r2SCAN+rVV10 run on Na3TlBr6 (space group P2_1/c) finished: d_NN(Tl–Br) = 2.73 Å, d_NN(Na–Br) = 2.86 Å